First-principles data

At the HSE06@PBE level, a neutral F vacancy in L-SbOF (space group Pnma) (24-atom cell) shows a theoretical largest Eg near the Fermi energy of 1.508 eV, a theoretical energy gap between occupied and unoccupied states of 1.484 eV, a total magnetic moment per cell of 1 Bohr magnetons and a largest local spin magnetic moment μ_spin of 0.275 Bohr magnetons.

At the DFT-r2SCAN level, Li2TaNbO6 (space group R3) shows a theoretical largest Eg near the Fermi energy of 4.103 eV and a theoretical energy gap between occupied and unoccupied states of 4.103 eV.